Computed values

At the PBEsol level, Cs2Hg3Zr2S8 (space group P-1, #2) shows a bulk modulus B of 16 GPa.
At the Stillinger-Weber (force field) level, Zn2Hg2SSeTe2 (space group Fmm2, #42) shows a V/N of 27.2 Å^3/atom.
At the SevenNet-0 (machine-learned potential) level, Hf3ZrV4Sn4 (space group Amm2, #38) (remark: doubtful: it relaxed to a cell whose proportions differ from the given one's by over 8%) shows a bulk modulus B of 88 GPa.
At the HSE06 level, K2Li2PtO4 (space group C2/m, #12) shows a theoretical lowest direct bandgap of 3.236 eV.
According to r2SCAN, CSi5 (space group Imm2, #44) has an electronic DOS in a window of about ±0.2 eV centered on the Fermi energy of 0.043 states/eV per atom, a G_Hill of 88.54 GPa, a Hill-averaged Young's modulus of 212.9 GPa, a Hill-averaged Poisson ratio of 0.202, a Vickers hardness (empirical model) of 13.37 GPa and a v_L (polycrystal) of 9.579 km/s.
According to mBJ, Rb3TaSeTe3 (space group R3m, #160) has a theoretical lowest direct bandgap of 2.045 eV.
According to MACE-MPA-0 (machine-learned potential), GaAlB2P4 (space group Pm, #6) (remark: without LO-TO splitting) has a highest phonon wavenumber at q = 0 (without LO–TO splitting) of 529 cm⁻¹.
According to HSE06, CdMg4S4Se (space group I-4m2, #119) (under biaxial strain of -1.5% in the (110) plane) has a theoretical lowest direct bandgap of 3.606 eV.
At the optB88-vdW level, Mg3ZrAu4 (space group Im-3m) shows a V/N of 18.6 Å^3/atom.
According to PET-MAD-S 1.6 (machine-learned potential), Ir7In (space group Fm-3m) has a v_L (polycrystal) of 4.816 km/s, a v_t (polycrystal) of 2.754 km/s and a Debye temperature derived from elastic moduli of 371.9 K.
At the r2SCAN level, Pb5C4Ge (space group I-4m2, #119) (under biaxial strain of -0.5% in the (001) plane) shows an electronic DOS in a window of about ±0.2 eV centered on the Fermi energy of 0.129 states/eV per atom, a ΔE vs. the undeformed cell of 0.397 meV per atom and a mean in-plane stress (negative in compression) of -0.584 GPa.
At the PBEsol level, ordered Sr0.25Ba0.75S (space group R-3m, #166) shows a V/N of 30.4 Å^3/atom.
According to r2SCAN, Ba4PBiO (space group I4mm, #107) has a V/N of 35.2 Å^3/atom.
According to LDA, ZrCuGe (space group P-62m, #189) has an electronic DOS in a window of about ±0.2 eV centered on the Fermi energy of 0.593 states/eV per atom.
At the vdW-DF3-opt1 level, ZrTiPSe2 (space group P2/m, #10) shows an electronic DOS in a window of about ±0.4 eV centered on the Fermi energy of 0.390 states/eV per atom and a Ti2PSe2–Zr2PSe2 mixing energy (R-3m endmembers as reference) of 26.99 meV per atom.
At the LDA level, CoPdPt2Ni4Ge2Si2 (space group I4mm, #107) shows a V/N of 12.3 Å^3/atom.